DFT results

DD-PBE0 on HSE06 geometries predicts that Se on As's site next to interstitial H in zinc-blende GaAs (F-43m) (charge +1, spin 1/2, about C3v symmetry, nucleus: H with 1 Ga at 1.69 Å and 1 Se at 1.76 Å, part of the defect, 1.76 Å from the atom with the most spin) (remark: this charge is never the stable one) has a ¹H Fermi contact coupling of 204 MHz, a ¹H dipolar hyperfine coupling T (A∥ = a_iso + 2T) of 13.9 MHz and an integrated spin magnetization in the atom's Voronoi volume of 0.212 electrons.